Calculations on a sheet of Mo2SSe3 (+3.2% uniaxial strain along a shortest lattice vector, other dimensions held) with GGA-PBEsol (remark: doubtful) yield an electron affinity of 3.9 eV.

Calculations on a nanosheet of GeBi2Te4 (in-plane strain: +1%, biaxial) with HSEsol (remark: doubtful) yield an electron affinity of 5.0 eV.

Calculations on a sheet of VTe2 with GGA-PBE yield an electron affinity of 4.9 eV.

With PBEsol+D3, we obtain for a nanosheet of GaSe (in-plane strain: +2.25%, biaxial) an electron affinity of 4.1 eV.

Calculations on a nanosheet of WTe2 (in-plane strain: +0.8%, biaxial) with GGA-PBE yield an electron affinity of 3.7 eV.

Calculations on a nanosheet of ordered InTe0.5Se0.5 (+2% in-plane uniaxial strain perpendicular to the shortest lattice vector) with r²SCAN (remark: doubtful) yield an electron affinity of 4.2 eV.

With GGA-PBE, we obtain for a sheet of Zr2S2SeTe (+6% biaxial strain in its plane) (remark: doubtful) an electron affinity of 4.9 eV.

Calculations on a sheet of MoTe2 (+1% biaxial strain in its plane) with DFT-LDA yield an electron affinity of 4.0 eV.

Calculations on a nanosheet of MoW2S3Se3 (in-plane uniaxial ε = +3.6%, ⊥ shortest lattice translation, other dimensions kept constant) with BLYP (remark: doubtful) yield an electron affinity of 3.8 eV.

With GGA-PBEsol, we obtain for a nanosheet of P an electron affinity of 4.3 eV.

Calculations on a nanosheet of ZrSSe with DFT-LDA yield an electron affinity of 5.5 eV.

With GGA-PBEsol, we obtain for a nanosheet of ordered W0.5Mo0.5S2 (uniaxially strained by +0.75% along a shortest lattice vector) an electron affinity of 4.1 eV.

With GGA-PBE, we obtain for a nanosheet of LaOBiS2 (in-plane strain: -1.6%, biaxial) an electron affinity of 4.3 eV.

With GGA-PBEsol, we obtain for a nanosheet of CdAs2SnS6 (lattice parameters set to CdP2SnS6 values) an electron affinity of 4.6 eV.

With r2SCAN+D3(BJ), we obtain for a nanosheet of ordered In0.375Ga0.625Se (remark: doubtful) an electron affinity of 3.6 eV.

With GGA-PBE, we obtain for a sheet of GeBiSbTe4 (+2.4% biaxial strain in its plane) (remark: doubtful) an electron affinity of 5.3 eV.